First-principles data

[PBE] ZrNb (P21/m): calculated band-gap energy = 0.00 eV
[Tersoff (force field)] 2H-SiGe, (101̄0)-plane biaxial strain: +0.8%: energy difference ΔE with respect to the unstrained lattice = 1.570 meV atom⁻¹, average in-plane stress (tensile positive) = 1.462 GPa